First-principles data

Q: What does PBEsol give for CaAgTeF (P4/nmm) (+1% uniaxial strain along [001])?
A: The electron effective mass m* is 0.21 mₑ.

Q: What does LDA give for C3H9ClGe (P21/m) (at 4 GPa)?
A: The electron effective mass m* is 1.24 mₑ.

Task: estimate the r2SCAN result for monoclinic Sn₂Cd₃SeTe₄ (Cm).
Answer: electron effective mass m* 0.80 mₑ

Task: estimate the r2SCAN result for rhombohedral Ag₆SbPSe₆ (R3).
Answer: electron effective mass m* 0.40 mₑ

Q: What does LDA give for TlHgSbBr6 (P312)?
A: The electron effective mass m* is 0.87 mₑ.

Q: What does optB88-vdW give for monoclinic Hf₄Se₂TeS₅ (Cm)?
A: The electron effective mass m* is 0.42 mₑ.

Q: What does r2SCAN+D3(BJ) give for tetragonal carbon dioxide (P4₂/mnm) (under 0.5 GPa pressure)?
A: The electron effective mass m* is 0.71 mₑ.

Task: estimate the r2SCAN result for CsPH (P1).
Answer: electron effective mass m* 0.55 mₑ

Q: What does r2SCAN give for orthorhombic Pb₂BiTaO₆ (Pmm2)?
A: The electron effective mass m* is 0.57 mₑ.

Q: What does HSE06 give for reidite (zirconium silicate)?
A: The electron effective mass m* is 3.70 mₑ.

Q: What does r2SCAN give for triclinic Cu₂ZnCdGa₂S₆ (P1)?
A: The electron effective mass m* is 0.16 mₑ.

Task: estimate the mBJ result for tetragonal Au₂ScAsSe₄ (I4̄) (remark: doubtful).
Answer: electron effective mass m* 0.53 mₑ

Task: estimate the PBEsol result for monoclinic ScMnF₅ (C2/c).
Answer: electron effective mass m* 2.93 mₑ

Task: estimate the rVV10 result for monoclinic C₈H₇NO₂ (P2₁) (remark: doubtful).
Answer: electron effective mass m* 4.10 mₑ

Q: What does TASK give for 1T-Sc₂CCl₂ (P3̄m1)?
A: The electron effective mass m* is 0.64 mₑ.

Task: estimate the LDA result for tetragonal BeCu₂GeS₄ (I4̄) (remark: doubtful).
Answer: electron effective mass m* 0.20 mₑ

Task: estimate the TASK result for rhombohedral InBiSe₂ (R3m) (under uniaxial strain of +0.5% in the [11̄00] direction).
Answer: electron effective mass m* 0.27 mₑ

Task: estimate the r2SCAN result for rhombohedral SrCaS₂O₈ (R3̄) (uniaxial [0001] strain of +1.6%, laterally clamped).
Answer: electron effective mass m* 0.49 mₑ

Task: estimate the r2SCAN result for BaCaBiF (P4/nmm).
Answer: electron effective mass m* 0.70 mₑ

Task: estimate the r2SCAN+D3(BJ) result for monoclinic C₁₄H₂₄Sn₂ (C2/m) (remark: doubtful).
Answer: electron effective mass m* 2.30 mₑ

Q: What does r2SCAN+D3(BJ) give for rhombohedral CsRb₂Au₃Sb₂ (R3̄m)?
A: The electron effective mass m* is 0.29 mₑ.

Task: estimate the TASK result for tetragonal Na₂ZnSiSe₄ (I4̄) (under 2 GPa pressure).
Answer: electron effective mass m* 1.18 mₑ

Q: What does HLE16 give for triclinic Ba₂Au₄Sn₂SeS₅Te₂ (P1) (at the lattice parameters of Ba₂Ag₄Sn₂SeS₅Te₂) (remark: doubtful)?
A: The electron effective mass m* is 1.08 mₑ.

Q: What does r2SCAN give for tetragonal Li₂CuPS₄ (I4̄2m)?
A: The electron effective mass m* is 0.52 mₑ.

Task: estimate the GLLB-SC result for orthorhombic hafnium oxide (Pbcn) (under uniaxial strain of +0.75% in the [001] direction).
Answer: electron effective mass m* 1.07 mₑ

Task: estimate the HSE06 result for cubic potassium manganese chloride (-3% equibiaxial strain in (111), other strain components zero) (remark: doubtful).
Answer: electron effective mass m* 0.82 mₑ

Task: estimate the r2SCAN+D3(BJ) result for triclinic C₄H₄TlI₃N₂ (P1̄) (under 2 GPa pressure) (remark: doubtful).
Answer: electron effective mass m* 1.12 mₑ

Task: estimate the PBEsol result for Zr2N2Te (Immm) (+1% biaxial strain in the (001) plane) (remark: doubtful: the gap is so narrow that the bands may be inverted).
Answer: electron effective mass m* 0.28 mₑ

Q: What does LDA give for Ce2HfO6 (P-3m1) (-3% uniaxial strain along [0001], other dimensions held) (remark: doubtful)?
A: The electron effective mass m* is 3.56 mₑ.

Task: estimate the PBEsol result for GeS2 (Ibam).
Answer: electron effective mass m* 0.62 mₑ

Task: estimate the PBEsol result for monoclinic La₆BiSbS₆ (Cm).
Answer: electron effective mass m* 0.45 mₑ

Task: estimate the PBEsol+D3(BJ) result for monoclinic nitrogen (C2/m) (under 2 GPa pressure).
Answer: electron effective mass m* 1.73 mₑ